Computed values

1. Ba7In2Se6F8 (C2/m): r²SCAN number of electrons in occupied 4p states per Se atom 5.0, occupied Se 4p band center relative to the valence band maximum -1.33 eV, number of electrons in occupied 2p states per F atom 5.8, occupied F 2p band center relative to the valence band maximum -4.03 eV
2. rhombohedral CoPtSn4 (R-3m): r²SCAN E_form -0.20 eV/atom
3. orthorhombic S4Sc2Sr (Pnma): r²SCAN Bader volume averaged over Sr sites 18.0 Å3, Bader volume averaged over Sc sites 10.2 Å3, Bader volume averaged over S sites 28.4 Å3
4. hexagonal Ge2Mg3Ru3Si (P-62m): r²SCAN C11 267 GPa, C12 105 GPa, C13 103 GPa, C33 178 GPa, C44 70.5 GPa
5. orthorhombic Sm2Tl (Pmmn): r²SCAN C11 88.8 GPa, C12 23.8 GPa, C13 54.6 GPa, C22 93.7 GPa, C23 26.1 GPa, C33 95.0 GPa
6. hexagonal Hf3MnTe2Zr3 (P-62m): r²SCAN density of states at the Fermi energy 0.52 per eV per atom
7. tetragonal Ga3Ir4La2Ti (P-4m2): r²SCAN La 5d partial density of states at the Fermi level per eV per La atom 0.56, La 4f partial density of states at the Fermi level per eV per La atom 0.071, Ti 3d partial density of states at the Fermi level per eV per Ti atom 0.93, Ir 5d partial density of states at the Fermi level per eV per Ir atom 0.33, Ga 4s partial density of states at the Fermi level per eV per Ga atom 0.061, Ga 4p partial density of states at the Fermi level per eV per Ga atom 0.35
8. tetragonal Pt2RuSc3 (P4/mmm): r²SCAN shear modulus 64.8 GPa, Young's modulus E 171 GPa, Poisson's ratio 0.32, D_calc 10.1 g/cm³, incompressibility K 155 GPa, A^U 0.07